formula & symmetry & case & method & remark & result \\
\hline
GaIn4As3P2 & No. 160 & at a pressure of 3 GPa & PET-OMat-S (machine-learned potential) & - & minimum optical phonon frequency ω_min at the Γ point (imaginary modes negative) 30.78 1/cm \\
SrMg2Sn2 intermetallic & No. 139 & - & HISS & - & minimum optical phonon frequency ω_min at the Γ point (imaginary modes negative) 19.30 1/cm \\
aluminum indium oxide AlIn3O6 & No. 146 & - & DFT (PBEsol) & - & minimum optical phonon frequency ω_min at the Γ point (imaginary modes negative) 132.2 1/cm; one-third of the trace of the high-frequency dielectric tensor 4.648; direction-averaged n(0) 2.156; refractive index difference ne − no -0.059 \\
SrAu2Ga & R-3m & - & r2SCAN meta-GGA & - & minimum optical phonon frequency ω_min at the Γ point (imaginary modes negative) 62.85 1/cm \\
HfNi5 intermetallic & No. 65 & (100) plane strained biaxially by -1.5% & PET-OMAD-S (machine-learned potential) & - & minimum optical phonon frequency ω_min at the Γ point (imaginary modes negative) 124.8 1/cm \\
Y4FeRuNi2 intermetallic & No. 139 & - & r2SCAN meta-GGA & - & minimum optical phonon frequency ω_min at the Γ point (imaginary modes negative) 87.27 1/cm \\
Pt2IrCu3 intermetallic & No. 123 & - & MACE-MPA-0 (machine-learned potential) & - & minimum optical phonon frequency ω_min at the Γ point (imaginary modes negative) 60.74 1/cm \\
Ca2HfZrSbP3 & No. 6 & +1% equibiaxial strain in (001), other strain components zero & PET-MAD-S 1.6 (machine-learned potential) & - & minimum optical phonon frequency ω_min at the Γ point (imaginary modes negative) 68.15 1/cm \\
TaRu5Si4 & P4/mmm & at 4 GPa & HSE06 hybrid DFT & - & minimum optical phonon frequency ω_min at the Γ point (imaginary modes negative) -36.46 1/cm \\
magnesium mercury zinc selenide Mg2HgZn5Se8 & No. 156 & uniaxially strained by +1.5% along [11-20] & r2SCAN meta-GGA & - & minimum optical phonon frequency ω_min at the Γ point (imaginary modes negative) 17.47 1/cm \\
Pb3Se2Te & C2/c & - & DFT (PBEsol) & - & minimum optical phonon frequency ω_min at the Γ point (imaginary modes negative) 25.13 1/cm \\
Ru2PtAl3 intermetallic & No. 65 & - & r2SCAN meta-GGA & - & minimum optical phonon frequency ω_min at the Γ point (imaginary modes negative) 112.1 1/cm \\
KNa2Hg3SbP & No. 160 & - & DFT (PBEsol) & - & minimum optical phonon frequency ω_min at the Γ point (imaginary modes negative) -37.33 1/cm \\
LaYAgMg intermetallic & No. 99 & - & PET-MAD-S 1.6 (machine-learned potential) & doubtful: it relaxed to a cell whose proportions differ from the given one's by over 8% & minimum optical phonon frequency ω_min at the Γ point (imaginary modes negative) 70.66 1/cm \\
Zr4CdGa intermetallic & No. 97 & uniaxially strained by +2% along [110] & r2SCAN meta-GGA & - & minimum optical phonon frequency ω_min at the Γ point (imaginary modes negative) 92.10 1/cm \\
In2Al2N3As & No. 35 & using the Ga2Al2N3As cell parameters & MACE-MPA-0 (machine-learned potential) & - & minimum optical phonon frequency ω_min at the Γ point (imaginary modes negative) 91.60 1/cm \\